Computed values

r2SCAN meta-GGA gives 121Sb Mössbauer spectroscopy of U₃Co₃Sb₄ in I4̄3d, #220 a Sb isomer shift δ (vs. InSb) of 1.51 mm/s, a quadrupole coupling eQV_zz at the Sb site of 3.23 mm/s, a principal EFG component Vzz at the Sb site of -7.36 ×10²¹ V/m² and a Sb quadrupolar asymmetry parameter ηQ of 0.00.

r2SCAN+rVV10 predicts that the 121Sb Mössbauer spectrum of SrNiSb in P63/mmc has a Sb isomer shift δ (vs. InSb) of 1.83 mm/s, a quadrupole coupling eQV_zz at the Sb site of 0.38 mm/s, a principal EFG component Vzz at the Sb site of -0.88 ×10²¹ V/m² and a Sb quadrupolar asymmetry parameter ηQ of 0.00.

r2SCAN meta-GGA predicts that the 121Sb Mössbauer spectrum of SrIrSb in Pnma has a Sb isomer shift δ (vs. InSb) of 1.65 mm/s, a quadrupole coupling eQV_zz at the Sb site of -3.21 mm/s, a principal EFG component Vzz at the Sb site of 7.32 ×10²¹ V/m² and a Sb quadrupolar asymmetry parameter ηQ of 0.21.

r2SCAN+rVV10 predicts that 121Sb Mössbauer spectroscopy of Ba₃Au₄Sb₂ in C2/m, #12 has a Sb isomer shift δ (vs. InSb) of 0.77 mm/s, a quadrupole coupling eQV_zz at the Sb site of 10.20 mm/s, a principal EFG component Vzz at the Sb site of -23.3 ×10²¹ V/m² and a Sb quadrupolar asymmetry parameter ηQ of 0.32.